r2SCAN+rVV10 with HSE06 band edges run on InNbO4(110) covered by NaO(10-10) finished: valence band lineup (film measured from the substrate) = 2.98 eV, conduction band lineup (film measured from the substrate) = 2.08 eV
r2SCAN+rVV10 run on β-W(110) with a Na(110) overlayer finished: ideal work of separation = 1.55 J/m^2, minimum distance across the interface d_min = 3.06 Å, contact potential Vc = -1.76 eV
r2SCAN+rVV10 run on Al(100) with an Au(111) overlayer, lattice match 4 finished: ideal work of separation = 2.70 J/m^2, minimum distance across the interface d_min = 2.46 Å, contact potential Vc = 0.858 eV
r2SCAN+rVV10 with HSE06 band edges run on RbTmO2(0001) covered by CaO(100) (remark: 4f levels left out) finished: valence band lineup (film measured from the substrate) = -3.01 eV, conduction band lineup (film measured from the substrate) = -2.82 eV
r2SCAN+rVV10 with HSE06 band edges run on TaRu(101) contact on Sc2O2S(0001) (remark: this method failed a lab check: a barrier's change between two metals on one substrate) finished: n-SBH = 0.978 eV, p-SBH = 2.26 eV
r2SCAN+rVV10 with HSE06 band edges run on P-3m1 CaMg2Bi2(10-11) on Fm-3m K2Se(110), fit 2 finished: valence band lineup (film measured from the substrate) = 2.33 eV, conduction band lineup (film measured from the substrate) = -0.0606 eV
r2SCAN+rVV10 with HSE06 band edges run on Ni2Si(001) contact on KBrO3(11-20) (remark: this method failed a lab check: a barrier's change between two metals on one substrate) finished: n-SBH = 1.79 eV, p-SBH = 2.99 eV
r2SCAN+rVV10 with HSE06 band edges run on Rh2S3(010) covered by SrTa4O11(10-12) finished: valence band lineup (film measured from the substrate) = -1.64 eV, conduction band lineup (film measured from the substrate) = 2.13 eV